Simulation summary

Compound  Symmetry  Case  Functional  Result
rhombohedral Hg2Mg2SSe3  R3m  uniaxial strain ∥ [1-100]: +0.75%  PET-OMAD-S (machine-learned potential)  energy relative to the unstrained structure 0.172 meV atom⁻¹; axial stress under uniaxial loading (tensile positive) 0.287 GPa
trigonal ruthenium bismuth oxide Ru2BiO6  P-31m  under biaxial strain of +3% in the (0001) plane  OFR2  energy relative to the unstrained structure 15.43 meV atom⁻¹; average in-plane stress (tensile positive) 6.887 GPa
tetragonal magnesium manganese selenide MgMnSe2  P-4m2  under biaxial strain of +2% in the (001) plane  PET-OMat-S (machine-learned potential)  energy relative to the unstrained structure 2.122 meV atom⁻¹; average in-plane stress (tensile positive) 0.633 GPa
orthorhombic Ti2Pt3 intermetallic  Cmcm  uniaxial strain ∥ [001]: +0.8%  PET-MAD-S 1.6 (machine-learned potential)  energy relative to the unstrained structure 0.692 meV atom⁻¹; axial stress under uniaxial loading (tensile positive) 1.808 GPa
cubic AsTe  Fm-3m  uniaxial strain ∥ [001]: +0.5%  MACE-MPA-0 (machine-learned potential)  energy relative to the unstrained structure 0.271 meV atom⁻¹; axial stress under uniaxial loading (tensile positive) 0.668 GPa
scheelite-type MoCaO4  I41/a  +2% (001) biaxial strain, out-of-plane dimension fixed  SevenNet-0 (machine-learned potential)  energy relative to the unstrained structure 5.251 meV atom⁻¹; average in-plane stress (tensile positive) 2.908 GPa
cubic MgTaCu4 intermetallic  F-43m  under biaxial strain of -0.75% in the (001) plane  EAM (force field)  energy relative to the unstrained structure 0.577 meV atom⁻¹; average in-plane stress (tensile positive) -0.874 GPa
monoclinic GaIn5N2As4  Cm  under biaxial strain of -3% in the (010) plane  DFT (PBEsol)  energy relative to the unstrained structure 13.73 meV atom⁻¹; average in-plane stress (tensile positive) -3.222 GPa